Calculated properties

CrMnO4 [Cmcm]
functional: mTASK
remark: not the ground state
magnetic moment: 0.83 μB per atom
measured: Mn0.5Cr0.5O2 (alloy, orthorhombically distorted rutile, CaCl2 type, Pnnm): saturation moment per atom = 0.107 μB

CrTi2HfC2N2 [Cm], (2+2) SL
functional: HSE06
magnetic moment: 0.28 μB per atom

CoNiSi2 [Pmm2], 1 + 1 superlattice
functional: GGA-PBEsol
magnetic moment: 0.07 μB per atom

Co4Ni4N [I4/mmm], 1 + 1 superlattice
functional: HSE06
magnetic moment: 1.12 μB per atom